- atomic H adsorbed on Al/Sc-terminated Al3Sc(111) precovered with 6.9 Sc per nm², 1.16 nm² cell: rev-vdW-DF2 (remark: the program warned about an electronic state) smallest bond length between H of the adsorbate and Sc of the surface 2.07 angstrom